DFT results

With r2SCAN, we obtain for an In atom (with a share of the trapped electrons; neighbours O at 2.12, 2.15, 2.28 and 2.56 Å; nearest metal In at 2.97 Å; 4.5 Å from the defect) at interstitial H (charge -1; as a hydroxyl; nearest metals Zn at 2.5 Å, Zn at 2.6 Å, In at 2.7 Å, In at 2.8 Å and In at 2.9 Å) in amorphous InZnO_x (In/Zn = 2/1) (remark: not checked against measurements; a learned potential made the glass; metals trap two of the electrons, and in HSE06 such forms are almost never as stable as charge +1; includes a lasting rearrangement of the glass; without the cell's charged background, about 0.2 eV higher per unit of positive charge; with the core hole its sign may differ) an initial-state In 1s binding-energy shift (relative to its element's mean in the defect-free film) of 0.67 eV and an initial-state In 1s binding-energy shift (relative to the same atom without the defect) of 0.23 eV.

Calculations on interstitial Rh diffusion in Ta (tantalum metal) [P4$_{2}$/mnm, no. 136] with optB86b-vdW on r²SCAN geometries (remark: not checked against measurements; activation energies built on it missed their lab check) yield a migration barrier (in all three dimensions) of 1.26 eV.

Calculations on Ag_4 adsorbed on TMS-functionalized α-cristobalite SiO$_{2}$(101) (2.4 O-TMS and 2.4 OH groups per nm²) (most favorable adsorption geometry found, cluster unreacted with the surface) with rev-vdW-DF2 (remark: the same calculation in r2SCAN+rVV10 missed its lab check; an atom lies within the surface; may include a change of the surface itself; a cluster changed between flat and heaped in this method; the flat form isn't level) yield a binding energy per atom against isolated adatoms (positive if bound) of 1.10 eV and an energy to detach one atom as an isolated adatom of 1.79 eV.

With PBEsol on r²SCAN geometries, we obtain for vacancy-mediated migration of W in Ru$_{2}$Al$_{3}$ [I4/mmm, no. 139] (replacing ruthenium, with a ruthenium-site vacancy as its partner) (remark: the same calculation in r2SCAN missed its lab check; an upper bound) an activation energy of diffusion at a fixed vacancy concentration of 3.07 eV.

Calculations on an O atom (bonded to 2 In and 2 Zn; to 1 In and 3 Zn without the defect; 2.34 Å from the defect) at an O vacancy (charge +2; the missing O was bonded to 2 In and 2 Zn; nearest metals Zn at 2.1 Å, In at 2.2 Å, In at 2.3 Å, Zn at 2.5 Å and Ga at 2.7 Å) in a-InGaZnO$_{4}$ (cooling rate 3 K/ps) with HSE06 on r²SCAN geometries (remark: such values missed their lab check; a learned potential made the glass; includes a lasting rearrangement of the glass) yield a quadrupole coupling C_Q of ¹⁷O of 2.06 MHz.

With r2SCAN, we obtain for MgAl2O4 [Fd-3m] (spinel structure, in shear on (111) along [1-10], other stresses relaxed) (remark: past the first instability in r2SCAN) a strain energy (at 45.5% shear strain) of 311.4 meV/atom.

With r2SCAN, we obtain for N diffusion along the Σ13 (31-40)[0001] symmetric tilt grain boundary in hcp Ru (remark: this method missed its lab check) a segregation energy from its most stable site in bulk Ru (negative if bound) of -1.52 eV.

With HSE06, we obtain for Rh on Bi's site in BiSbTe3 [P2/m] (an ordered alloy) (remark: this method missed its lab check) an only stable charge of 0.00 e.

Calculations on the aqueous-phase reaction of OH⁻ with Si(OH)$_{3}$-Si(SiH$_{3}$)$_{3}$ (Si cluster model) that breaks the Si-Si bond (explicit solvation by 3 further H2O, 1 mol dm⁻³ etchant, by an associative mechanism) with r²SCAN-D4/SMD//B3LYP-D4 (remark: this method missed its lab check) yield a Gibbs energy of the reactant complex relative to the separated reactants (25 °C) of -25.5 kJ/mol, a Gibbs energy of the first transition state relative to the separated reactants (Si-O forms and H transfer, 25 °C) of 32.9 kJ/mol, a Gibbs energy of the first intermediate relative to the separated reactants (adduct, 25 °C) of 6.2 kJ/mol, a Gibbs energy of the second intermediate relative to the separated reactants (with the bond broken and a new group on the center, 25 °C) of -55.8 kJ/mol, a Gibbs energy of the third transition state relative to the separated reactants (H transfer, 25 °C) of -47.1 kJ/mol and a Gibbs energy of the product complex relative to the separated reactants (25 °C) of -98.4 kJ/mol.

Calculations on a C atom (bonded to 2 H, and to 2 Ir of the surface) of intact adsorbed CH2 on clean Ir(111) surface (at a coverage of 0.98/nm²) with r²SCAN on r²SCAN+rVV10 geometries (remark: at best metastable, as a reacted form is lower) yield a Bader charge of C (ground state) of -0.30 e, a Bader charge of C (with the core hole, counting its charge) of -1.04 e and an adsorbate's gain of Bader electrons with the core hole (which overstates the charge transfer) of 1.01.

With optB88-vdW//rev-vdW-DF2, we obtain for the dissociation of adsorbed Hf(NH)Br$_{4}$ into adsorbed Hf(NH)Br$_{3}$ and Br on the Hf/N-terminated HfN(100) surface (remark: the same calculation in rev-vdW-DF2 missed its lab check) an activation barrier from the adsorbed reactant of 0.37 eV.

Calculations on the Ta((CH$_{3}$)$_{3}$CN)(N(CH$_{3}$)$_{2}$)3 + SiHCl$_{3}$ gas-phase silylation to Ta((CH$_{3}$)$_{3}$CN)(N(CH$_{3}$)$_{2}$)2(SiCl$_{3}$) + HN(CH$_{3}$)$_{2}$ with PW6B95-D3(BJ)//ωB97X-D3(BJ) (remark: not checked against measurements; one step's saddle wasn't found in DFT) yield a transition-state enthalpy at 298 K (relative to the separated reactants, singlet path, step 1 of 2) of 54.7 kJ/mol.

Calculations on a substitutional As impurity at the N site complexed with interstitial Be in wurtzite gallium(III) nitride (charge +2, atom: Be with 3 N at 1.71 Å and 6 Ga at 2.27 to 2.59 Å, part of the defect) with r2SCAN yield a Bader charge of Be (ground state) of 1.68 e.

With rev-vdW-DF2, we obtain for the reaction Co(tmeda)Cl2(g) + H2O(g) → Co(s) + tmeda(g) + 1/2 O2(g) + 2 HCl(g) (tmeda: tetramethylethylenediamine) (remark: this method missed its lab check, putting depositions too far uphill) an electronic reaction energy of 3.02 eV, a reaction free energy with each gas at 1 bar (200 °C) of 1.80 eV, a reaction free energy with each gas at 1 bar (300 °C) of 1.61 eV and a reaction free energy with each gas at 1 bar (400 °C) of 1.41 eV.

With LAK on r²SCAN geometries, we obtain for an O atom (bonded to 1 In and 2 Ga; to 2 In and 2 Ga without the defect; 2.67 Å from the defect) at interstitial H (charge +1; as a hydroxyl; nearest metals Ga at 2.5 Å, In at 2.6 Å, Zn at 2.7 Å, In at 2.8 Å and Ga at 2.8 Å) in amorphous In-Ga-Zn oxide (In:Ga:Zn = 2:3:1) (remark: such values missed their lab check; a learned potential made the glass) a quadrupole coupling C_Q of ¹⁷O of 4.73 MHz.

Calculations on a substitutional Ca impurity at the Hf site complexed with a substitutional W impurity at the Hf site in monoclinic hafnia [P2$_{1}$/c, no. 14] (charge +1, spin 1/2, about C1 symmetry, nucleus: Hf with 7 O at 2.04 to 2.20 Å, 2.09 Å from the atom with the most spin) with DD-PBE0 on HSE06 geometries (remark: this charge is never the stable one; the isotropic part lacks core polarization) yield an isotropic ¹⁷⁷Hf hyperfine coupling a of -21.2 MHz and an axial ¹⁷⁷Hf hyperfine coupling b (A∥ = a + 2b) of -0.77 MHz.

With rev-vdW-DF2, we obtain for the reaction MoCp2Cl2* + BH2* → MoCp2Cl* + BH2Cl* on Mo(110) (remark: this method missed its lab check; further bonds break past the saddle) an activation barrier from the separately adsorbed reactants of 1.00 eV.

With LDA, we obtain for In$_{2}$S$_{3}$ (monolayer, structure type α-In$_{2}$Se$_{3}$) (at +2% biaxial strain, in a form with sixfold metals and the middle anion off-centre, on the polar form's lattice) (remark: not checked against measurements) an energy relative to the polar form of 7.28 meV per 5-atom cell.

With RPBE, we obtain for a 5-atom Ta cluster on Pt(111) (lowest form found, unreacted with the surface) (remark: the same calculation in r2SCAN+rVV10 missed its lab check; rests on an intact structure that is metastable against reacting with the surface) a binding energy per atom against isolated adatoms (positive if bound) of -0.50 eV, an energy to detach one atom as an isolated adatom of -0.44 eV, an energy per atom relative to the bulk metal of 0.52 eV, a binding energy per atom against free atoms (positive if bound) of 6.96 eV and an energy to split into adsorbed clusters of 3 and 2 atoms of 0.14 eV.

Calculations on the etch step *NH2 + *NH → *N + NH3(g) (NH3 forming from NH2 and a neighbouring NH; once the site has reacted with 3 HF) on bare TiN(100) (1.16 nm² cell) with r²SCAN+rVV10 (remark: not checked against measurements; a higher saddle may lie on the way; the initial surface may have a lower form; the reference surface relaxed to a lower form; the saddle covers only a later part of the step) yield an activation barrier of 0.83 eV.

With r²SCAN + Kubo-Greenwood on PBEsol geometries, we obtain for amorphous-phase Ru$_{48}$Ta$_{12}$C$_{40}$ (melt-and-quench structure, atoms held fixed) (remark: this method missed its lab check on glasses; some light atoms bonded to each other; a learned potential made the glass) a residual resistivity of 193 μΩ cm.

Calculations on an ordered monolayer of the alkene C12H7F17 (Ge-H* + R-CH=CH2 → Ge-CH2CH2R*, R = 1H,1H,2H,2H-perfluorodecyl) on H-capped Ge(111) (every first-layer Ge bearing a single H) (coverage 2.41 molecules nm⁻², 1 per surface cell) with rev-vdW-DF2 (remark: this kind of calculation missed its lab check; such tilts were far too large) yield a tilt of the tails from the surface normal of 52 degrees.

With r²SCAN+rVV10//rev-vdW-DF2, we obtain for the elementary step HCN* → CH* + N* over Al/Co-terminated CoAl(110) with 14.3 Al adatoms per nm² (supercell area of 0.91 nm²) (remark: not checked against measurements; the surface itself rearranges; the slab's lower magnetic state isn't used) a reaction energy (each species adsorbed separately) of -1.80 eV.

With LAK on r²SCAN geometries, we obtain for an O atom (bonded to 1 In and 2 Ga at 1.79 to 2.16 Å) in amorphous InGaO_x (In/Ga = 1/1) (non-defective cell, melt-quench realization 8) (remark: such values missed their lab check; a learned potential made the glass) a quadrupole coupling C_Q of ¹⁷O of 5.39 MHz.